Crystal	Space group	experiment	Theory	Result
Be2BaAs2	P-3m1	-	r²SCAN	crystal density 4.89 g/cm3; energy relative to competing phases 112 meV per atom; crystal binding energy relative to isolated atoms 3.74 eV/atom
ordered CdIn0.5Al0.5SbTe	C2	-	r2SCAN+rVV10	crystal density 5.40 g/cm3; energy relative to competing phases 47 meV per atom; crystal binding energy relative to isolated atoms 2.78 eV/atom
KMgPO4·H2O	Pc	-	r²SCAN	crystal density 2.68 g/cm3; crystal binding energy relative to isolated atoms 4.72 eV/atom
molybdenum disilicide	P6222	MoSi2 (I4/mmm): density 6.31 g/cm³ (given as specific gravity)	r²SCAN	crystal density 6.31 g/cm3; crystal binding energy relative to isolated atoms 5.44 eV/atom; density of states at the Fermi level 0.029 per eV per atom
Al3Li2KAsP3	Imm2	-	r2SCAN+rVV10	crystal density 2.51 g/cm3; energy relative to competing phases 88 meV per atom; crystal binding energy relative to isolated atoms 3.61 eV/atom
lithium borocarbide	R3m	-	vdW-DF3-opt2	crystal density 2.08 g/cm3; energy relative to competing phases 47 meV per atom
BiRhO3	Pnma	-	r²SCAN	crystal density 9.81 g/cm3; energy relative to competing phases 25 meV per atom; crystal binding energy relative to isolated atoms 4.30 eV/atom
Ni2Te	P63/mmc	-	r²SCAN	crystal density 8.74 g/cm3; energy relative to competing phases 220 meV per atom; crystal binding energy relative to isolated atoms 3.77 eV/atom; density of states at the Fermi level 0.79 per eV per atom